Computed values

A thin (111)-oriented layer of Cu (about 10 Å thick, with Ni for the outermost Cu) was studied in revPBE, where its E_vac − E_F equals 4.96 eV.